First-principles data

* gas-phase reaction PtF → Pt + F: PBE0-D3(BJ) (remark: not checked against measurements; spin-orbit coupling is treated only roughly; a ground state's spin is unsure) bond dissociation enthalpy at 298 K 289.3 kJ/mol, reaction entropy at 298 K and 1 bar 103 J/(mol K)
* gas-phase reaction GaCl(NH2)2 → GaCl(NH2) + NH2: ωB97M(2)//PBE0-D3(BJ) (remark: not checked against measurements) bond dissociation enthalpy at 298 K 375.1 kJ/mol
* gas-phase reaction SiMe(NMe2)3 → Si(NMe2)3 + Me: CCSD(T)//PBE0-D3(BJ) bond dissociation enthalpy at 298 K 385.3 kJ/mol
* gas-phase reaction BF3(AsH3) → BF3 + AsH3: ωB97M-V//PBE0-D3(BJ) (remark: this method missed its lab check; a ligand is only loosely held) bond dissociation enthalpy at 298 K 7.3 kJ/mol, Gibbs energy of reaction at 298 K and 1 bar -23 kJ/mol, Gibbs energy of reaction at 500 K and 1 bar -47 kJ/mol, Gibbs energy of reaction at 700 K and 1 bar -71 kJ/mol
* gas-phase reaction BMe2Et → BMeEt + Me: ωB97M-V//PBE0-D3(BJ) (remark: not checked against measurements) bond dissociation enthalpy at 298 K 439.6 kJ/mol, Gibbs energy of reaction at 298 K and 1 bar 390 kJ/mol, Gibbs energy of reaction at 500 K and 1 bar 354 kJ/mol, Gibbs energy of reaction at 700 K and 1 bar 319 kJ/mol
* the gas-phase reaction TiCl3(StBu) → TiCl3 + StBu: ωB97M(2)//PBE0-D3(BJ) (remark: not checked against measurements) bond dissociation enthalpy at 298 K 277.0 kJ/mol
* gas-phase reaction SnMe3Et → SnMe2Et + Me: r2SCAN-D4//PBE0-D3(BJ) bond dissociation enthalpy at 298 K 264.2 kJ/mol
* gas-phase reaction MoCl5(PH3) → MoCl5 + PH3: r2SCAN-D4//PBE0-D3(BJ) (remark: this method missed its lab check) bond dissociation enthalpy at 298 K 56.6 kJ/mol
* gas-phase reaction Zr(iBu)4 → Zr(iBu)3 + iBu: ωB97M(2)//PBE0-D3(BJ) (remark: not checked against measurements) bond dissociation enthalpy at 298 K 305.4 kJ/mol
* the gas-phase reaction Ru(PF3)3 → Ru(PF3)2 + PF3: ωB97M-V//PBE0-D3(BJ) (remark: this method missed its lab check; a ground state's spin is unsure) bond dissociation enthalpy at 298 K 152.7 kJ/mol, Gibbs energy of reaction at 298 K and 1 bar 103 kJ/mol, Gibbs energy of reaction at 500 K and 1 bar 67 kJ/mol, Gibbs energy of reaction at 700 K and 1 bar 32 kJ/mol
* gas-phase reaction SiPhF3 → SiF3 + Ph: ωB97M(2)//PBE0-D3(BJ) (remark: not checked against measurements) bond dissociation enthalpy at 298 K 463.1 kJ/mol
* gas-phase reaction InMe2(NEt2) → InMe(NEt2) + Me: ωB97M-V//PBE0-D3(BJ) (remark: not checked against measurements) bond dissociation enthalpy at 298 K 270.9 kJ/mol, Gibbs energy of reaction at 298 K and 1 bar 224 kJ/mol, Gibbs energy of reaction at 500 K and 1 bar 190 kJ/mol, Gibbs energy of reaction at 700 K and 1 bar 156 kJ/mol
* gas-phase reaction Si(GeH3)(NMe2)3 → Si(NMe2)3 + GeH3: r2SCAN-D4//PBE0-D3(BJ) bond dissociation enthalpy at 298 K 287.8 kJ/mol
* gas-phase reaction GeH3(OMe) → GeH3 + OMe: r2SCAN-D4//PBE0-D3(BJ) (remark: not checked against measurements) bond dissociation enthalpy at 298 K 334.5 kJ/mol
* gas-phase reaction BCl2I → BClI + Cl: ωB97M-V//PBE0-D3(BJ) (remark: not checked against measurements) bond dissociation enthalpy at 298 K 496.6 kJ/mol, Gibbs energy of reaction at 298 K and 1 bar 454 kJ/mol, Gibbs energy of reaction at 500 K and 1 bar 425 kJ/mol, Gibbs energy of reaction at 700 K and 1 bar 396 kJ/mol
* the gas-phase reaction WF3(OH)3 → WF3(OH)2 + OH: r2SCAN-D4//PBE0-D3(BJ) (remark: not checked against measurements) bond dissociation enthalpy at 298 K 385.8 kJ/mol
* gas-phase reaction Ge(SiH3)Cl3 → GeCl3 + SiH3: r2SCAN-D4//PBE0-D3(BJ) bond dissociation enthalpy at 298 K 271.2 kJ/mol
* the gas-phase reaction BiH2(SiH3) → BiH2 + SiH3: r2SCAN-D4//PBE0-D3(BJ) (remark: not checked against measurements) bond dissociation enthalpy at 298 K 203.5 kJ/mol
* gas-phase reaction V(NCO)4 → V(NCO)3 + NCO: ωB97M-V//PBE0-D3(BJ) (remark: not checked against measurements; unsure, as CCSD(T) disagrees) bond dissociation enthalpy at 298 K 297.6 kJ/mol, Gibbs energy of reaction at 298 K and 1 bar 251 kJ/mol, Gibbs energy of reaction at 500 K and 1 bar 217 kJ/mol, Gibbs energy of reaction at 700 K and 1 bar 183 kJ/mol
* the gas-phase reaction VPhCl3 → VCl3 + Ph: r2SCAN-D4//PBE0-D3(BJ) (remark: not checked against measurements) bond dissociation enthalpy at 298 K 227.8 kJ/mol
* gas-phase reaction SeH(iBu) → SeH + iBu: r2SCAN-D4//PBE0-D3(BJ) bond dissociation enthalpy at 298 K 245.4 kJ/mol
* gas-phase reaction Sn(SiH3)Cl3 → SnCl3 + SiH3: r2SCAN-D4//PBE0-D3(BJ) bond dissociation enthalpy at 298 K 244.7 kJ/mol
* gas-phase reaction InMe2(iPr) → InMe2 + iPr: r2SCAN-D4//PBE0-D3(BJ) (remark: not checked against measurements) bond dissociation enthalpy at 298 K 192.6 kJ/mol
* gas-phase reaction TiCl → Ti + Cl: PBE0-D3(BJ) (remark: a ground state's spin is unsure) bond dissociation enthalpy at 298 K 460.0 kJ/mol, reaction entropy at 298 K and 1 bar 94 J/(mol K)